[DFT-HSE06] (0 1 0) Na₂Zn₂O₃ surface (P2₁/c), terminated by Na over Zn, from the bulk band edges: electron affinity (EA) = 2.0 eV